{"formula": "Co20Al3B6", "sg": "Fm-3m", "xc": "r2SCAN", "shear modulus [GPa]": 109, "Young's modulus [GPa]": 280}
{"formula": "BMn8", "sg": "Fm-3m", "xc": "r2SCAN", "magnetic moment [μB/atom]": 1.03}
{"formula": "Fe3Sb", "sg": "P63/mmc", "case": "double counting: fixed, kelvin: 600", "xc": "r2SCAN+DMFT at 600 K with a fixed double counting, paramagnetic", "paramagnet's gap by DMFT [eV]": 0.0, "paramagnet's largest lasting local moment along one axis by DMFT [μB]": 1.84, "largest instantaneous local moment along one axis by DMFT [μB]": 2.36}
{"formula": "BLiSi2", "sg": "P42/nmc", "xc": "PBEsol", "shear modulus [GPa]": 86.2, "Young's modulus [GPa]": 204}